DFT results

crystal; case; functional; remark; shortest bond from adsorbate O to surface Ga [Å]; largest change in C-O bond length on adsorption [Å]; largest change in O-H bond length on adsorption [Å]
iPrOH adsorbed on bare In0.5Ga0.5As(110); coverage 0.69 per nm², intact; r2SCAN+rVV10; the alloy is an ordered stand-in; 2.06; 0.031; 0.019